Computed values

When MgZnO2 (Pmc21) with Sb on 3.12% of the Mg sites (6.6×10²⁰ cm⁻³) (ordered alloy, periodic array of neutral dopants, at the undoped r2SCAN lattice, no spin-orbit coupling) is calculated with LAK on r2SCAN geometries (remark: not checked against measurements), the calculated mean energy of the impurity band in the gap (above the valence band edge) is 0.74 eV, the calculated bottom of the impurity band in the gap (above the valence band edge) is 0.68 eV, the calculated top of the impurity band in the gap (above the valence band edge) is 0.75 eV, the filling of the impurity band in the gap is 100 %, the share on Sb of the impurity band in the gap is 24 % and the share on Sb's neighbors of the impurity band in the gap is 56 %.
When cubic BN (F-43m) with Zn at 6.25% of the B positions and a dopant density of 5.3 × 10²¹ /cm³ (neutral dopants arranged periodically, fixed undoped r2SCAN cell, without spin-orbit interaction) is calculated with HSE06 on r2SCAN geometries (remark: not checked against measurements; its carriers are neither clearly free nor bound; the valence band edge is ill-defined), the calculated mean energy of the impurity band in the gap (above the valence band edge) is 0.18 eV, the calculated bottom of the impurity band in the gap (above the valence band edge) is -0.22 eV, the calculated top of the impurity band in the gap (above the valence band edge) is 0.63 eV, the filling of the impurity band in the gap is 61 %, the share on Zn of the impurity band in the gap is 16 % and the share on Zn's neighbors of the impurity band in the gap is 41 %.
We ran HSE06 on r2SCAN geometries on O-substituted SiGe (F-43m, Si-site dopant fraction 6.25%, dopant concentration 1.5×10²¹ cm⁻³) (ordered alloy, periodic array of neutral dopants, at the undoped r2SCAN lattice, site symmetry mm2, no spin-orbit coupling) (remark: not checked against measurements; the host is distorted throughout the cell; another form is close in energy, and other methods may prefer it) and found that its calculated mean energy of the impurity band in the gap (above the valence band edge) is 0.94 eV, its calculated bottom of the impurity band in the gap (above the valence band edge) is 0.76 eV, its calculated top of the impurity band in the gap (above the valence band edge) is 1.20 eV, its filling of the impurity band in the gap is 0.0 %, its share on O of the impurity band in the gap is 5 % and its share on O's neighbors of the impurity band in the gap is 49 %.